formula	system	functional	remark	result
hydroxylated (-111) face of monoclinic-phase HfO2 bearing 2.3 terminal and 2.3 bridging OH groups per square nanometer	Cl atom (bonded to Hf of the surface) of reacted SOCl2 (split into ClOS (on Hf and O) and Cl (on Hf)), coverage 0.76 per nm²	HSE06 ΔSCF on r2SCAN+rVV10 geometries	its lab check passed, but had no case like this; other products may be lower	binding energy E_b of the chlorine 2p3/2 level with respect to the vacuum level of the surface without adsorbates (calibrated to one measured line) 203.20 eV
bare RuAl(110)	Cl atom (bonded to Mo, and to 2 Ru of the surface; one of 2 alike) of intact adsorbed MoOCl4, coverage 1.00 per nm²	RPBE ΔSCF on r2SCAN+rVV10 geometries	its lab check passed, but had no case like this; at best metastable, as a reacted form is lower	Cl 2p3/2 core-level binding energy relative to E_F (calibrated against one experimental peak) 198.91 eV
pristine surface of amorphous InGaZnO4	Cl atom (bonded to Si, and to Zn of the surface) of intact adsorbed SiMe3Cl, coverage 0.86 per nm²	HSE06 ΔSCF on r2SCAN+rVV10 geometries	its lab check passed, but had no case like this; one small patch, and a learned potential made the glass; at best metastable, as a reacted form is lower	binding energy E_b of the chlorine 2p3/2 level with respect to the vacuum level of the surface without adsorbates (calibrated to one measured line) 206.24 eV
Si(100)-(2×1), with one H on each dimer atom	Cl atom (bonded to Si of the surface) of reacted SnCl4 (split into Cl3Sn (on Si) and Cl (on Si)), coverage 0.85 per nm²	r2SCAN ΔSCF on r2SCAN+rVV10 geometries	its lab check passed, but had no case like this; other products may be lower	binding energy E_b of the chlorine 2p3/2 level with respect to the vacuum level of the surface without adsorbates (calibrated to one measured line) 203.82 eV